DFT results

(0001) face of beta-Si₃N₄ bearing 6.0 NH₂ and 6.0 NH species per square nanometre, C atom (in a molecule with no bond to the surface; bonded to H, 2 C and Hf; one of 8 alike) of intact adsorbed Hf(MeCp)2Me(OMe), surface concentration Γ = 0.67 nm⁻² by PBEsol ΔSCF on r2SCAN+rVV10 geometries (remark: not checked against measurements) => core-level C 1s binding-energy shift (relative to C bonded to H, 2 C and Hf in gaseous Hf(MeCp)2Me(OMe), a mean over 8 such atoms) -1.01 eV